DFT results

transition-state theory on optB88-vdW//r2SCAN+rVV10 run on clean (110) surface of tungsten, tetrakis(ethylmethylamido)hafnium adsorbed on a full inhibitor layer of bis(dimethylamino)dimethylsilane (bound by SiMe2(NMe2)2 → SiC4H12N* + C2H6N*; 1.3 per nm²), 1.48 nm² slab cell, gas phase at 10 Pa (remark: not checked against measurements; with estimated vibrations) finished: log10 of the equilibrium fractional coverage by the intact molecule, ignoring reactions (250 °C) = -7.2